First-principles data

PET-MAD-S 1.6 (machine-learned potential) run on LaY2In (P4/mmm) finished: heat of formation = -0.33 eV/atom
DFT (PBEsol) run on ScCu5S (P4/mmm) finished: mass per unit volume = 6.716 g/cc, average nearest-neighbor distance ⟨d_NN⟩ = 2.492 Å, cell parameter a = 3.683 Å, unit-cell parameter c = 7.194 Å, mean distance between the Cu site and its first-shell neighbors = 2.583 Å